First-principles data

[DFT (PBE)] NaRhO2 (Fd-3m) (remark: without LO-TO splitting): highest phonon wavenumber at q = 0 (without LO–TO splitting) = 506 cm-1
[DFT (PBE)] YAg2P2 (I4/mmm): ΔEf = -0.4 eV per atom